InGaZnO<sub>4</sub> in the amorphous phase, Ga atom (bonded to 4 O; 2.86 Å from the defect) at an O vacancy holding two H (charge +2; as one H on metal and a hydroxyl; the missing O was bonded to 3 In; nearest metals In at 2.0 Å, In at 2.1 Å, In at 2.3 Å, Zn at 3.1 Å and In at 3.2 Å) by r2SCAN (remark: such values missed their lab check; a learned potential made the glass) → ⁷¹Ga quadrupolar coupling constant C_Q -18.7 MHz, EFG tensor asymmetry 0.11